Computed values

a-Si0.84B0.16O0.731N0.792 by r2SCAN+rVV10 (remark: a learned potential made the glass) -> mean Born effective charge of boron 2.06 e, mean Born effective charge of nitrogen -2.14 e, mean Born effective charge of oxygen -1.85 e, mean Born effective charge of silicon 3.23 e
a-(GeO2)0.851(Bi2O3)0.115(Al2O3)0.034 by r2SCAN+rVV10 (remark: a learned potential made the glass) -> mean Born effective charge of aluminum 2.77 e, mean Born effective charge of bismuth 3.74 e, mean Born effective charge of germanium 3.36 e, mean Born effective charge of oxygen -1.82 e
amorphous Si50B41Zr9 oxide by r2SCAN+rVV10 (remark: a learned potential made the glass) -> mean Born effective charge of boron 2.26 e, mean Born effective charge of oxygen -1.65 e, mean Born effective charge of silicon 3.32 e, mean Born effective charge of zirconium 4.16 e
amorphous Si75B25 oxynitride with 47% N by r2SCAN+rVV10 (remark: a learned potential made the glass) -> mean Born effective charge of boron 2.03 e, mean Born effective charge of nitrogen -2.08 e, mean Born effective charge of oxygen -1.76 e, mean Born effective charge of silicon 3.21 e
a-(Ta2O5)0.602(Al2O3)0.25(HfO2)0.148 by r2SCAN+rVV10 (remark: a learned potential made the glass) -> mean Born effective charge of aluminum 3.15 e, mean Born effective charge of hafnium 5.21 e, mean Born effective charge of oxygen -2.30 e, mean Born effective charge of tantalum 5.79 e
a-Si0.78B0.22O0.887N0.669 by r2SCAN+rVV10 (remark: a learned potential made the glass) -> mean Born effective charge of boron 2.13 e, mean Born effective charge of nitrogen -2.12 e, mean Born effective charge of oxygen -1.76 e, mean Born effective charge of silicon 3.22 e
a-Ge34Se66 (at.%) by r2SCAN+rVV10 (remark: a learned potential made the glass) -> mean Born effective charge of germanium 2.36 e, mean Born effective charge of selenium -1.22 e
a-Ge22Si25Te53 (at.%) by r2SCAN+rVV10 (remark: a learned potential made the glass) -> mean Born effective charge of germanium 1.54 e, mean Born effective charge of silicon 1.28 e, mean Born effective charge of tellurium -1.24 e
a-(SiO2)0.788(B2O3)0.158(Al2O3)0.055 by r2SCAN+rVV10 (remark: a learned potential made the glass) -> mean Born effective charge of aluminum 2.64 e, mean Born effective charge of boron 2.16 e, mean Born effective charge of oxygen -1.58 e, mean Born effective charge of silicon 3.21 e
a-(Al2O3)0.379(CaO)0.359(SiO2)0.262 by r2SCAN+rVV10 (remark: a learned potential made the glass) -> mean Born effective charge of aluminum 2.65 e, mean Born effective charge of calcium 2.36 e, mean Born effective charge of oxygen -1.81 e, mean Born effective charge of silicon 3.08 e
a-Al0.56Hf0.44O0.688N0.688 by r2SCAN+rVV10 (remark: a learned potential made the glass) -> mean Born effective charge of aluminum 2.80 e, mean Born effective charge of hafnium 4.51 e, mean Born effective charge of nitrogen -2.80 e, mean Born effective charge of oxygen -2.36 e
a-(ZnO)0.69(HfO2)0.26(SiO2)0.05 by r2SCAN+rVV10 (remark: a learned potential made the glass) -> mean Born effective charge of hafnium 4.80 e, mean Born effective charge of oxygen -2.19 e, mean Born effective charge of silicon 3.33 e, mean Born effective charge of zinc 2.12 e
amorphous B53Mg47 oxynitride with 45% N by r2SCAN+rVV10 (remark: a learned potential made the glass) -> mean Born effective charge of boron 1.92 e, mean Born effective charge of magnesium 2.03 e, mean Born effective charge of nitrogen -2.05 e, mean Born effective charge of oxygen -1.79 e
amorphous Zr56Hf37La7 oxynitride with 35% N by r2SCAN+rVV10 (remark: a learned potential made the glass) -> mean Born effective charge of hafnium 4.88 e, mean Born effective charge of lanthanum 4.39 e, mean Born effective charge of nitrogen -3.33 e, mean Born effective charge of oxygen -2.72 e, mean Born effective charge of zirconium 5.01 e
a-(ZnO)0.571(In2O3)0.161(SiO2)0.186(Ga2O3)0.081 by r2SCAN+rVV10 (remark: a learned potential made the glass) -> mean Born effective charge of gallium 2.83 e, mean Born effective charge of indium 3.20 e, mean Born effective charge of oxygen -1.97 e, mean Born effective charge of silicon 3.21 e, mean Born effective charge of zinc 2.13 e
amorphous La43Ga37Nb20 oxide by r2SCAN+rVV10 (remark: a learned potential made the glass) -> mean Born effective charge of gallium 2.93 e, mean Born effective charge of lanthanum 4.18 e, mean Born effective charge of niobium 5.36 e, mean Born effective charge of oxygen -2.32 e